First-principles data

r2SCAN+rVV10 run on cyclododecasulfur (S), (012) surface finished: specific surface energy = 0.14 J m-2
r2SCAN run on hexagonal CoRu(20-23) slab [#194] finished: specific surface energy = 2.50 J m-2
r2SCAN run on tetragonal NaBaPoBr(103) slab [#129] finished: specific surface energy = 0.28 J m-2
r2SCAN run on orthorhombic TaMn2Fe6(132) slab [#44] finished: specific surface energy = 2.43 J m-2
r2SCAN run on monoclinic AgSbSe(001) slab [#14] finished: specific surface energy = 0.14 J m-2
r2SCAN run on orthorhombic Ti6Ge5(001) slab [#72] finished: specific surface energy = 1.69 J m-2
r2SCAN run on hexagonal ordered HfTe0.5Se0.5(11-22) slab [#187] finished: specific surface energy = 1.35 J m-2
r2SCAN run on Cs2SrHgBi2 [Pmc21], (120) surface finished: specific surface energy = 0.27 J m-2
r2SCAN+rVV10 run on orthorhombic IrO(OH) [#31], (110) surface finished: specific surface energy = 1.92 J m-2
r2SCAN run on Mg2NbN3 [Cmcm], (312) surface finished: specific surface energy = 1.47 J m-2
r2SCAN+rVV10 run on MnCoIrSi [F-43m], (110) surface finished: specific surface energy = 2.40 J m-2
r2SCAN run on orthorhombic VMn2C(201) slab [#62] finished: specific surface energy = 2.77 J m-2
r2SCAN run on monoclinic BiPaHfO6(13-1) slab [#12] finished: specific surface energy = 0.79 J m-2
r2SCAN run on orthorhombic Ti2P(230) slab [#58] finished: specific surface energy = 2.29 J m-2
r2SCAN run on tetragonal ordered Zr0.25Ti0.75MnFe(211) slab [#115] finished: specific surface energy = 2.24 J m-2
r2SCAN run on monoclinic Mn2Al2O7(001) slab [#10] (remark: may be polar) finished: specific surface energy = 1.35 J m-2